First-principles data

compound	case	method	remark	⁷⁵As isotropic hyperfine coupling constant a_iso [MHz]	⁷⁵As dipolar hyperfine coupling A_dip (A∥ = A_iso + 2A_dip) [MHz]
GaAs	Cl dopant on an As site, charge +1, spin 1/2, about C3v symmetry, nucleus: As with 4 Ga at 2.45 Å, 6.16 Å from the atom with the most spin, mean of 3 alike	PBEsol on HSE06 geometries	this charge is never the stable one; the isotropic part lacks core polarization; in a test radical the isotropic part was over 25% off the all-electron value	87.9	5.00